Crystal  Symmetry  System  experimental value  Theory  Result
HfPt3  Pmmn  -  HfPt3 (P63/mmc): formation enthalpy -513 kJ/mol, or -1.33 eV/atom (298 K)  r²SCAN  ΔH_f -1.06 eV atom⁻¹
MgHgZn2S4  I-42m  P(i) defect  -  the study of a defect (r²SCAN, against HSE06's band edges)  formation energy of the defect with the Fermi level at mid-gap, under growth conditions that favour it 2.76 eV; interstitial E_f at E_F = E_g/2 (elemental chemical potential) 2.55 eV
PbSi7  P-43m  (210) surface  -  r²SCAN  surface energy γ 1.12 J/m2
ScGeSe  R-3m  -  -  r²SCAN+rVV10  ΔH_f -1.19 eV atom⁻¹
La2GdO3  P-3m1  -  -  HSE06  D_calc 8.32 g/cm³; decomposition energy ΔE_d (compound minus competing phases) 116 meV atom⁻¹
palladium(II) sulfide (PdS)  R-3m  -  -  vdW-DF-cx  net spin moment 0.00 μB per atom
AgAl8  I4/mmm  (301) face  -  r²SCAN  work function 4.10 eV
strontium lanthanum gallate (SrLaGaO4)  P212121  -  SrLaGaO4 (K2NiF4 type, I4/mmm): density 6.388 g/cm³  r²SCAN  D_calc 5.76 g/cm³; decomposition energy ΔE_d (compound minus competing phases) 6 meV atom⁻¹; cohesive energy (E_coh) 5.81 eV atom⁻¹